First-principles data

Calculations on SrMgPt (Pnma) with r2SCAN yield a quadrupole coupling size (Mg) of 0.382 MHz and a highest NQR line (Mg) of 0.113 MHz.